At the TASK on r2SCAN+rVV10 geometries level, a wurtzite Al₀.₆₇Sc₀.₃₃N(0001) film sandwiched between two Pt(111) electrodes under short-circuit boundary conditions (8 cation planes thick, ordered alloy with zigzag chains of the rarer cation, at +2% biaxial strain, fcc Pt strained to fit the film, abrupt single-domain model) (remark: the same calculation in HSE06 missed its lab check) shows an electron Schottky barrier height with polarization pointing away from the interface of 2.06 eV, an electron barrier height for polarization directed toward the interface of 2.18 eV, a Φ_p (P pointing away from the interface) of 1.34 eV and a hole barrier Φ_h at the interface with positive bound polarization charge of 1.22 eV.

At the DFT (r2SCAN) level, Al at the coincidence interface of Cu(111) with bcc Ta(110) (most stable solute site, one solute atom every 0.78 nm², 14:10 match of surface cells, rotated 10.2°, Ta strained 3.1% and -2.7% in-plane) (remark: an idealized interface, with no sites tried inside the Ta) shows a nearest Cu neighbour distance from the Al solute of 2.50 Å, a nearest Ta neighbour distance from the Al solute of 2.73 Å, an atoms-in-molecules (AIM) charge of the Al solute atom of 1.30 e and an atomic volume of the Al solute (Voronoi) of 13.4 Å^3.

According to RPBE//rev-vdW-DF2, WO(OH)(ads) on Si-terminated WSi₂(112), tetragonal phase (remark: the same calculation in rev-vdW-DF2 missed its lab check; some starts fell apart, so it may be short-lived) has a formation energy, ΔE_form, using solid W, H₂O gas and H₂ gas as references of -1.12 eV.

At the HISS level, O_i in low-density a-InGaZnO₄ (ρ = 5.24 g/cm³) (site hosting a peroxide anion at net defect charge 0, cation–O distances 1.86 Å (Ga) and 2.18 Å (In) for one atom, 2.02 Å (Zn) and 2.18 Å (In) for the other) (remark: a learned potential made the glass; not checked against measurements, and a related check on crystals missed; one site in one model) shows a (0/2-) thermodynamic transition level below the conduction band edge of 1.23 eV and a (0/2-) thermodynamic transition level above the valence band edge of 2.12 eV.

According to r2SCAN+rVV10, an unsupported 8-cation-layer (101) slab cleaved from ferroelectric o-ZrO₂ (Pca21) (polar along c, unpassivated, lateral cell optimized, areas and face polarities as cut) (remark: not checked against measurements; the film left that phase as it relaxed, and what it became depends on the search) has a mean nearest-neighbor cation–anion distance in cation layer 7 from the polarization's positive face of 2.127 Å and a mean nearest-neighbor cation–anion distance in cation layer 8 from the polarization's positive face of 2.130 Å.

According to PBE0-D3(BJ), the gas-phase reaction SbEt3 → SbEt2 + Et has a reactant Sb-C distance to the leaving group of 2.174 Å, a Wiberg-Mayer bond order to the leaving group (total) of 0.93, a relaxed force constant of the breaking bond of 194 N/m, a sum of Bader atomic charges over the leaving ligand in the reactant of -0.34 e and a D_e to unrelaxed fragments of 275 kJ/mol.

According to transition-state theory on ωB97M-V//r2SCAN+rVV10, tetrakis(dimethylamido)hafnium adsorbed on a full inhibitor layer of pivalic acid (bound by tBuCOOH + OH* → C5H9O2* + H2O; 3.3 per nm²) on amorphous HfO2 with 6.7 OH per nm² (1.19 nm² cell) (remark: not checked against measurements; one patch of a glass that a learned potential made; with estimated vibrations) has a log10 of the molecular desorption rate constant in s⁻¹ at 150 °C of 11.8.

According to HSE06 on r2SCAN geometries, an O atom (bonded to 1 In and 3 Zn; 2.50 Å from the defect) at interstitial H (charge -1; as H on metal; nearest metals Zn at 1.6 Å, Zn at 1.7 Å, Zn at 2.6 Å, Zn at 2.6 Å and Zn at 2.8 Å) in a-InZnO (In:Zn = 1:3) (remark: such values missed their lab check; a learned potential made the glass; usually not the lowest form at this charge; includes a lasting rearrangement of the glass) has a NQCC C_Q for ¹⁷O of -2.74 MHz.

According to B3LYP-D4/C-PCM, the second transition state in the aqueous cleavage of the Ge-Si bond of Ge(OSiH3)2(SiH3)-SiH3 (a cluster model of SiGe under its native oxide) by water (3 further explicit waters, in pure water, direct path with no adduct; at this point: 2 H transfers) has a Ge-Si bond distance (bond to the leaving group) of 4.192 Å and a magnitude of the imaginary frequency ν‡ of 811 cm⁻¹.

At the LC-ωPBE-D3(BJ)/SMD//B3LYP-D4 with no outer waters and a literature proton hydration energy level, the aqueous acid–base equilibrium [MoO₂(C₄H₅O₆)(OH)(H₂O)] ⇌ H⁺ + [MoO₂(C₄H₄O₆)(OH)(H₂O)]⁻ (ligand, in any protonation state: L-tartrate) (remark: the same calculation in ωB97M-V/SMD missed its lab check; the method's mean absolute error on like measurements is 4.1 log units) shows an ionisation constant pKa at 25 °C of -0.3.

At the scalar-relativistic PBE0 level, the Ca–Bi pair (neutral atoms, isolated) (lowest potential curve found, separated-atom asymptote set to zero) (remark: not checked against measurements; lacks spin-orbit coupling, which matters here) shows an E_int at R = 1.8 Å of 10.38 eV, an E_int at R = 2 Å of 4.636 eV, an E_int at R = 2.2 Å of 1.770 eV, an E_int at R = 2.4 Å of 0.194 eV and an E_int at R = 2.6 Å of -0.646 eV.

At the r2SCAN-D4/SMD//B3LYP-D4 level, the aqueous cleavage of the Sn-O bond of Sn(OH)3-OGa(OH)2(H2O) (a cluster model of an oxide of In, Ga, Zn or Sn, such as IGZO or ITO) by H3PO4 (3 further explicit waters, etchant at 1 mol/L, an alternative to the lowest path found, a path on which the metal first binds the new group) (remark: this method missed its lab check; the metal has fewer neighbors than in many solids, so may react far more easily than its film; the metal may hold too few waters; ωB97M-V's barriers on metals are below measured ones; forms with a further bridge, which can be much lower, were left out) shows a largest free energy barrier at 25 °C measured from the reactants or any preceding minimum of 50.7 kJ/mol.